{"formula": "the gas-phase dissociation MgCp(OtBu)⁺ → MgCp + OtBu⁺ (rearranged)", "xc": "ωB97M-V//ωB97X-D3(BJ)", "remark": "not checked against measurements", "energy of dissociation at 0 K [eV]": 1.66}
{"formula": "the gas-phase dissociation VCl3(OSiMe3)⁺ → VCl2(OSiMe3)⁺ + Cl", "xc": "ωB97M-V//ωB97X-D3(BJ)", "remark": "not checked against measurements", "energy of dissociation at 0 K [eV]": 2.88}
{"formula": "removal of one neutral NiPr2 fragment from the free TeCl(NiPr2)⁻ ion to leave TeCl⁻", "xc": "ωB97M-V//ωB97X-D3(BJ)", "remark": "not checked against measurements", "energy of dissociation at 0 K [eV]": 1.14}
{"formula": "the gas-phase dissociation Hf(NMe2)3(OSiH3)⁺ → Hf(NMe2)2(OSiH3) + NMe2⁺ (rearranged)", "xc": "ωB97M-V//ωB97X-D3(BJ)", "remark": "not checked against measurements", "energy of dissociation at 0 K [eV]": 2.70}
{"formula": "gas-phase dissociation Hf(NMe2)3⁺ → Hf(NMe2)2 + NMe2⁺ (rearranged)", "xc": "ωB97M-V//ωB97X-D3(BJ)", "remark": "not checked against measurements", "energy of dissociation at 0 K [eV]": 4.16}
{"formula": "gas-phase dissociation ScPhCl2⁺ (rearranged) → ScCl2⁺ + Ph", "xc": "ωB97M-V//ωB97X-D3(BJ)", "remark": "not checked against measurements", "energy of dissociation at 0 K [eV]": 2.53}
{"formula": "gas-phase dissociation Zr(NCO)(NMe2)3⁺ → Zr(NMe2)3 + NCO⁺", "xc": "ωB97M-V//ωB97X-D3(BJ)", "remark": "not checked against measurements", "energy of dissociation at 0 K [eV]": 9.78}
{"formula": "the gas-phase dissociation MgH(NEt2)⁻ → Mg(NEt2) + H⁻", "xc": "ωB97M-V//ωB97X-D3(BJ)", "remark": "not checked against measurements; the ion is at best metastable", "energy of dissociation at 0 K [eV]": 2.35}
{"formula": "gas-phase dissociation Ti(NHtBu)(OMe)3⁻ → Ti(NHtBu)(OMe)2⁻ + OCH3", "xc": "ωB97M-V//ωB97X-D3(BJ)", "remark": "not checked against measurements; a ground state's spin is unsure", "energy of dissociation at 0 K [eV]": 4.45}
{"formula": "elimination of neutral C2H4 from gaseous W(C2H4)(CO)5⁻ (a loosely bound anionic complex) to form W(CO)5⁻", "xc": "ωB97M-V//ωB97X-D3(BJ)", "remark": "not checked against measurements", "energy of dissociation at 0 K [eV]": 0.03}
{"formula": "gas-phase dissociation SbCl2(NEt2)⁺ → SbCl2⁺ + NEt2", "xc": "ωB97M-V//ωB97X-D3(BJ)", "remark": "not checked against measurements; the ion is at best metastable", "energy of dissociation at 0 K [eV]": 2.74}
{"formula": "gas-phase dissociation PdMe2(PMe3)⁻ → PdMe(PMe3) + CH3⁻", "xc": "ωB97M-V//ωB97X-D3(BJ)", "remark": "not checked against measurements", "energy of dissociation at 0 K [eV]": 2.17}
{"formula": "gas-phase dissociation ScCl3(PMe3)⁻ → ScCl2(PMe3) + Cl⁻", "xc": "ωB97M-V//ωB97X-D3(BJ)", "remark": "not checked against measurements", "energy of dissociation at 0 K [eV]": 2.60}
{"formula": "gas-phase dissociation AlCl2(iPr-amd)⁻ → AlCl2⁻ + iPr-amd", "case": "iPr-amd: N,N'-diisopropylacetamidinato", "xc": "ωB97M-V//ωB97X-D3(BJ)", "remark": "not checked against measurements; the ion is at best metastable; a dipole-bound anion wouldn't show in this basis", "energy of dissociation at 0 K [eV]": 3.03}
{"formula": "the gas-phase dissociation Cr(CO)5(NH3)⁺ → Cr(CO)5 + NH3⁺", "xc": "ωB97M-V//ωB97X-D3(BJ)", "remark": "not checked against measurements; far from the other functionals; the double hybrid and the other functionals disagree", "energy of dissociation at 0 K [eV]": 4.46}
{"formula": "gas-phase dissociation SeMe(NHtBu)⁻ (in loosely held pieces) → Se(NHtBu)⁻ + CH3", "xc": "ωB97M-V//ωB97X-D3(BJ)", "remark": "not checked against measurements; the ion is at best metastable", "energy of dissociation at 0 K [eV]": 0.84}